Calculated properties

According to DFT-LDA, the (100) surface plane of Pb₂CdS₃ [Imm2, no. 44] (d_slab = 6.3 Å) has a work function φ of 4.6 eV.
At the r2SCAN meta-GGA level, substitutional lead on the vanadium site in ordered Zr₀.₅Ti₁.₅VC₃ [C2/m, no. 12] (substitution level 1/6) (remark: doubtful: two programs disagree under PBEsol) shows a substitution energy of 8.1 eV.
At the rVV10 level, Ta substituting for Sn (site 1 of 2) in TiSn2PtSe8 [P3m1] (1 in 6) (remark: doubtful) shows a substitution energy of -1.3 eV.
According to MACE-MPA-0 (machine-learned potential), CaFeSn3 [I4mm] has an elastic stiffness constant C11 of 93.90 GPa, an elastic stiffness constant C12 of 21.94 GPa, an elastic stiffness constant C13 of 42.93 GPa, an elastic stiffness constant C33 of 82.15 GPa and an elastic stiffness constant C44 of -0.49 GPa.
According to r2SCAN meta-GGA, a neutral titanium-on-niobium antisite (next to 8 Nb) in TiTa₂Nb₅ [I4/mmm, no. 139] (calculated in a cell of 32 atoms) has a DOS near E_F (about ±0.4 eV) of 1.491 states/eV per atom.
At the PET-MAD-S 1.6 (machine-learned potential) level, AgAuCu₁₂Ga₂ [Imm2, no. 44] shows a G_H of 45.67 GPa, a Young's modulus E in the Hill approximation of 122.6 GPa, a highest zone-center phonon frequency of the computed cell of 235.1 cm-1, an E_mix (ref. AuCu₆Ga and AgCu₆Ga, both P6̄m2) of -0.158 meV per atom, a Poisson's ratio (Voigt–Reuss–Hill average) of 0.342 and a longitudinal wave speed c_L in a polycrystal of 4.380 km s⁻¹.
At the HSE06 hybrid DFT level, Y₇Pt₂Se₂ [Imm2, no. 44] shows a calculated band gap E_g of 0.0 eV.
At the DFT (PBEsol) level, TiNb2Co8Al [Fmm2] shows an E_form of -0.3 eV/atom.